According to PBEsol, C diffusion along the Σ3 (110) twist grain boundary in bcc Mo (remark: the same calculation in r2SCAN missed its lab check) has a segregation energy referenced to the solute's lowest-energy site in bulk Mo (negative values favor segregation) of -1.25 eV.